When the gas-phase dissociative electron attachment e⁻ + Ga(tBu)3 → Ga(tBu)2 + tBu⁻ is calculated with PBE0-D3(BJ)//ωB97X-D3(BJ) (remark: not checked against measurements), the thermodynamic threshold (T = 0 K) is 2.60 eV.